Task: estimate the Boltzmann equation in r2SCAN+U, with Zn's mass set to 40 result for cubic Ni3ZnO4 in Pm-3m, no. 221 (temperature: 300, grain: 20, mass of: Zn, mass: 40.0).
Answer: r2SCAN+U BTE mode-averaged phonon linewidth normalized by frequency at 300 K with mass substitution on one element 1.78 %, coherence fraction κC/κL at 300 K (r2SCAN+U, BTE, one element's mass changed) 1.83 %, four-phonon scattering fraction for heat-carrying phonons at 300 K (BTE, r2SCAN+U, one element's mass changed) 8.6 % and Λ50 at 300 K (phonon BTE, r2SCAN+U, mass of one element changed) 262.5 nm

Q: What does Boltzmann equation in r2SCAN+U, with Hg's mass set to 23 give for rhombohedral NiHgO2 in R-3m, no. 166 (temperature: 300, mass of: Hg, mass: 23.0)?
A: The r2SCAN+U BTE mode-averaged phonon linewidth normalized by frequency at 300 K with mass substitution on one element is 1.20 %, the coherence fraction κC/κL at 300 K (r2SCAN+U, BTE, one element's mass changed) is 1.00 %, the four-phonon scattering fraction for heat-carrying phonons at 300 K (BTE, r2SCAN+U, one element's mass changed) is 5.0 % and the Λ50 at 300 K (phonon BTE, r2SCAN+U, mass of one element changed) is 43.5 nm.